Simulation summary

compound; space group; case; method; computed direct gap Eg,dir [eV]
alpha-Bi₂SeO₅; Aem2; uniaxial [001] strain of +1.6%, laterally clamped; HSE06+D3(BJ); 4.200